Computed values

crystal  symmetry  system  theory  lattice thermal conductivity along c at 300 K by the Boltzmann equation in HSE06 [W/(m K)]
Mg₆Se₅S  P31m  temperature: 300  hybrid DFT (HSE06)  14.47